Computed values

RbGdSe2(10-14) surface [R-3m], Se-terminated, with RbGd beneath by r²SCAN+rVV10 → surface energy 0.46 J/m2
Ti3Rh2In3 [P-62m], dilute Mn solute by r²SCAN (remark: it replaces In) → heat of solution at saturation 0.52 eV, change of volume -3.8 Å³ per solute atom, solute moment 4.1 μB
ordered ZnSnAs1.5P0.5 [C2], Sb_Sn defect by r²SCAN+rVV10 with HSE06 band edges → unpaired electrons (charge +1) 0.00, unpaired electrons (charge 0) 1
NbTe3 [Cmcm] by r²SCAN+rVV10 → calculated layer band gap 0.00 eV
Na2Ta4O11 [R-3c], C on O's site, site 18e at 0.75 0 0.25 by r²SCAN with HSE06 band edges → unpaired electrons (charge +4) 0.00, unpaired electrons (charge +2) 0.00, unpaired electrons (charge +1) 1, unpaired electrons (charge 0) 0.00, unpaired electrons (charge -2) 0.00
half-Heusler ZrNiSn, In_Sn defect, at the chemical potential limit most favorable to the defect by r²SCAN with HSE06 band edges → formation energy with Fermi level in mid gap 0.28 eV
ordered Sc1.5Al0.5N(10-11) surface [P63/mmc], terminated by Sc (out of ScAlN), with N, Al (out of ScAlN), Sc, Sc, ScN (out of ScAlN) and N beneath by r²SCAN → work function 3.08 eV
Pb3SnTe4(001) surface [P4/mmm], PbTe-terminated, with SnTe beneath, from the bulk band edges by HSE06 → electron affinity 3.43 eV